First-principles data

crystal  symmetry  system  experiment  theory  remark  result
Ba2HfZrP4  P4mm  -  -  MACE-MPA-0 (machine-learned potential)  -  V/N 29.1 Å³/atom
RbOH  P21/m  +0.75% biaxial strain in the (010) plane  -  LDA  -  mh* (harmonic average over directions) 1.652 m₀; strain energy 0.166 meV/atom; average in-plane stress (tensile positive) 0.402 GPa
PdNi3Si4  Pm  -  -  LDA  doubtful: it includes the strain energy of another functional's geometry  formation energy per atom -0.58 eV per atom
LN (LiNbO3)  C2/m  +1.6% [100] uniaxial strain  unstrained LiNbO3 (R3c): density 4.65 g/cm³ (single crystal, 298 K)  PBEsol  -  lattice constant a 5.099 angstrom; b lattice parameter 9.559 angstrom; c 5.046 angstrom; mass density 4.087 g/cm3; mean distance to the closest neighbouring atom 1.972 angstrom; minimum first-shell coordination distance d_min of Li 2.033 angstrom